[r²SCAN+rVV10] m-HfO2 (P21/c), clamped to the polar phase's (001) plane at -3% biaxial strain, in its own lowest orientation: mean Hf charge state from Bader partitioning, positive for electron loss = 2.71 e, mean O charge state from Bader partitioning, positive for electron loss = -1.36 e
[r²SCAN+rVV10] m-Hf0.5Zr0.5O2 (P21/c), clamped to the polar phase's (101) plane at +2% biaxial strain, in its own lowest orientation, one quasi-random Hf16Zr16O64 cell: mean Hf charge state from Bader partitioning, positive for electron loss = 2.72 e, mean Zr charge state from Bader partitioning, positive for electron loss = 2.68 e, mean O charge state from Bader partitioning, positive for electron loss = -1.35 e